When TaTe4I (#2) is calculated with r2SCAN+rVV10, the computed least direct gap with spin-orbit coupling is 0.41 eV.
When SnGaBrCl2 (#11) is calculated with r2SCAN+rVV10, the computed least direct gap with spin-orbit coupling is 3.03 eV.
We ran DFT (r2SCAN) on SnNa15Ge8P (#63) and found that its computed least direct gap with spin-orbit coupling is 0.21 eV.
We ran r2SCAN+rVV10 on ScIBr2 (#12) and found that its computed least direct gap with spin-orbit coupling is 2.77 eV.
When CaK2I2Cl2 (#139) is calculated with r2SCAN+rVV10, the computed least direct gap with spin-orbit coupling is 4.36 eV.
When K2Pb3C3O9F2 (#194) is calculated with r2SCAN+rVV10, the computed least direct gap with spin-orbit coupling is 3.71 eV.
We ran r2SCAN+rVV10 on ZrCuLiTe3 (#12) and found that its computed least direct gap with spin-orbit coupling is 0.21 eV.
We ran DFT (r2SCAN) on HfAgRbF6 (#163) and found that its computed least direct gap with spin-orbit coupling is 3.75 eV.
We ran DFT (r2SCAN) on AlAcCaS4 (#11) and found that its computed least direct gap with spin-orbit coupling is 2.52 eV.
We ran r2SCAN+rVV10 on HgRb2HCl5 (#36) and found that its computed least direct gap with spin-orbit coupling is 3.36 eV.
We ran r2SCAN+rVV10 on AlTeS3 (#14) and found that its computed least direct gap with spin-orbit coupling is 0.45 eV.
We ran r2SCAN+rVV10 on Rb2US4 (I4/mmm) and found that its computed least direct gap with spin-orbit coupling is 0.33 eV.
When TeSeI2 (#8) is calculated with r2SCAN+rVV10, the computed least direct gap with spin-orbit coupling is 0.51 eV.
We ran DFT (r2SCAN) on In2AuCuS4 (#42) and found that its computed least direct gap with spin-orbit coupling is 0.97 eV.
When Ba2PoI2 (#164) is calculated with r2SCAN+rVV10, the computed least direct gap with spin-orbit coupling is 2.49 eV.
We ran DFT (r2SCAN) on Ta2O9Se2 (#14) and found that its computed least direct gap with spin-orbit coupling is 3.58 eV.